transition-state theory on HSE06-D3(BJ)//r2SCAN+rVV10 run on amorphous SiO2 with 4.1 OH per nm², tetrakis(tert-butoxo)hafnium adsorbed on a full inhibitor layer of bis(dimethylamino)dimethylsilane (bound by SiMe2(NMe2)2 + H* → SiC4H12N* + C2H7N; 2.1 per nm²), less one molecule per cell,, 1.45 nm² cell, gas at 10 Pa (remark: not checked against measurements; crowded by its periodic images; one patch of a glass that a learned potential made; the reference layer relaxed to a lower form; the slab has a lower form; with estimated vibrations) finished: lg θ_eq for molecular adsorption at 250 °C, with no reactions considered = -7.1
r2SCAN run on rutile germanium oxide in P4_2/mnm, H–vacancy complex (H_i–v_Ge), charge -3, atom: O with 1 H at 0.99 Å and 2 Ge at 1.88 to 1.89 Å, 1.0 Å from the defect finished: ground-state q_Bader(O) = -1.32 e, Bader charge difference Δq of O (defective minus pristine crystal) = -0.03 e
ωB97M-V//ωB97X-D3(BJ) run on gaseous Au(CNMe)⁺, cation of: (methyl isocyanide)gold finished: ground state multiplicity M = 1
harmonic transition-state theory on RPBE//rev-vdW-DF2 run on surface reaction RuO(C6H6)_ads → RuO_ads + C6H6_ads over Ru(10-15) finished: base-10 logarithm of the per-site reverse rate constant in s⁻¹ at 300 °C and unit coverages = 6.7
ωB97M(2)//PBE0-D3(BJ) run on gas-phase reaction InCl2(NiPr2) → InHCl2 + iPrN=CMe2 (remark: not checked against measurements) finished: enthalpy of activation at 298 K (one step) = 137.7 kJ/mol
ωB97M-V//ωB97X-D3(BJ) run on gas-phase dissociation MgCl(OtBu)⁻ → Mg(OtBu) + Cl⁻ (remark: not checked against measurements) finished: 0 K dissociation energy = 1.95 eV
HSE06 run on InGaZnO4 in P2/m, N on O's site next to Sn on Ga's site, Ga and Zn ordered in rows, charge +1, spin 1/2, on the O site with 2 Ga and 2 Zn at a mean 2.03 Å, about C1 symmetry, nucleus: O with 1 Zn at 1.99 Å and 3 In at 2.16 to 2.17 Å, 2.89 Å from the atom with the most spin finished: integrated p spin density inside the atomic PAW sphere = 0.026 electrons
r2SCAN-D4//ωB97X-D3(BJ) run on reaction PCl(g) → P(g) + Cl(g) (remark: not checked against measurements) finished: BDE(0 K) = 3.51 eV